DFT results

compound & system & theory & shortest nonbonded Co···O distance between adsorbate Co and surface O [angstrom] \\
\hline
Co(CO)3(NO) adsorbed on the α-quartz SiO2 (0001) surface (9.7 geminal silanols nm⁻²) & undissociated, 0.70 molecules/nm² & r2SCAN+rVV10 & 3.57 \\